Calculated properties

According to RPBE, a 4-atom In cluster on θ-TaN(0001), with a full layer of NH in the places of the next N (lowest form found, unreacted with the surface) (remark: the same calculation in r2SCAN+rVV10 missed its lab check; a cluster changed between flat and heaped in this method; an idealized termination) has a binding energy per atom relative to isolated adatoms (positive = bound) of -0.21 eV, a reaction energy for cluster(N) → cluster(N−1) + isolated adatom, all adsorbed of -0.27 eV, an E$_{bind}$ per atom, free-atom reference (positive = stable) of 0.97 eV and a reaction energy for dissociation into adsorbed fragments of 2 and 2 atoms of -0.31 eV.